Calculated properties

## Cs2I6Sn double perovskite
optB86b-vdW results
net magnetic moment: 0.00 μB per atom

## HgCdCr2O8 (space group C2/m)
r2SCAN+rVV10 results
net magnetic moment: 0.00 μB per atom

## H2Pd2Pt (space group I4/mmm, No. 139)
r²SCAN results
net magnetic moment: 0.00 μB per atom

## Ca3Hg2I6 (space group R-3m, No. 166)
optB86b-vdW results
net magnetic moment: 0.00 μB per atom

## inverse spinel In2MgO4 (space group Imma, No. 74)
r²SCAN results
net magnetic moment: 0.00 μB per atom

## Li7TlSe2 (space group I4/mmm)
r2SCAN+rVV10 results
net magnetic moment: 0.00 μB per atom

## As2CdKLa (space group Cmc21, No. 36)
r2SCAN+rVV10 results
net magnetic moment: 0.00 μB per atom

## MgN3SrTa (space group Cc, No. 9)
r²SCAN results
net magnetic moment: 0.00 μB per atom

## Cr2S3 (space group C2/m)
r²SCAN results
net magnetic moment: 0.00 μB per atom

## CeN (space group Fm-3m, No. 225)
r²SCAN results
remark: the magnetic order is undecided
net magnetic moment: 0.34 μB per atom

## InNZr3 (space group Pm-3m, No. 221)
GGA-PBEsol results
net magnetic moment: 0.00 μB per atom

## Cs2FNO3 (space group Cm, No. 8)
r²SCAN results
net magnetic moment: 0.00 μB per atom

## Be3Te4Zn (space group I-42m, No. 121)
r²SCAN results
net magnetic moment: 0.00 μB per atom

## CeKO6RbTe (space group R3, No. 146)
r2SCAN+rVV10 results
net magnetic moment: 0.00 μB per atom

## HoLa3O4Te2 (space group Amm2, No. 38)
GGA-PBEsol results
remark: 4f moments left out
net magnetic moment: 0.00 μB per atom

## MoS4Ta (space group Pmm2, No. 25)
r²SCAN results
net magnetic moment: 0.00 μB per atom